SmO₂H in R3̄m; DFT-r2SCAN (remark: 4f levels left out); theoretical direct gap E_g^dir 4.51 eV
Mg3OsH8 in P-3m1; DFT-HSE06; theoretical direct gap E_g^dir 4.68 eV